First-principles data

Calculations on Sr2HfPtO6 [Fm-3m] (at 2.5 GPa) with HSE06+BSE yield a median energy of the optical transitions of 7.310 eV.
Calculations on SeO2 [Pmc21] (-1.5% biaxial strain in the (100) plane) with TASK yield a median energy of the optical transitions of 8.252 eV.
Calculations on trigonal Li3LaAs2 [P-3m1, trigonal] with WC yield a median energy of the optical transitions of 2.753 eV.
Calculations on Sn3Si3N8 [Pm] with r2SCAN yield a median energy of the optical transitions of 8.342 eV.
Calculations on RaO [P63/mmc] with r2SCAN yield a median energy of the optical transitions of 7.867 eV.
With r2SCAN, we obtain for ScAl6GaN8 [P3m1] a median energy of the optical transitions of 8.726 eV.
With HSE06+BSE, we obtain for cubic LiTiPtGa [F-43m, cubic] a median energy of the optical transitions of 3.141 eV.
With MGGAC, we obtain for Mg2SiO4 [P-3m1] a median energy of the optical transitions of 13.86 eV.
Calculations on tetragonal KSrBi [P4/nmm, tetragonal] with LAK yield a median energy of the optical transitions of 2.998 eV.
Calculations on trigonal Cd2PbSe2Te [P3m1, trigonal] with HSE06+BSE yield a median energy of the optical transitions of 3.650 eV.
Calculations on Li2BaSiO4 [I-42m] (+1% biaxial strain in the (100) plane) with G0W0+BSE yield a median energy of the optical transitions of 10.69 eV.
Calculations on tetragonal SnSe [I4/mmm, tetragonal] (lattice parameters set to PbSe values) with HSE06+BSE yield a median energy of the optical transitions of 2.341 eV.